With rev-vdW-DF2, we obtain for the band of the antisymmetric C-H stretch of CH3 bonded to N (the higher in wavenumber of 2 such; 6 modes per cell) at the reacting site after the step Zr-O-H* + Hf(NMe2)4 → Zr-O-Hf(NMe2)3* + HNMe2 (earlier: ZrCl4 binds at O-H and loses Cl as HCl, then H2O replaces the grafted group's Cl with OH, releasing HCl (three times)) on α-cristobalite SiO2(101) with 4.9 single silanols per nm² (1.6 nm² cell) (remark: such values missed their lab check in r2SCAN+rVV10; the product may have lower forms) a harmonic band position averaged over modes with intensities as weights of 2981 cm-1.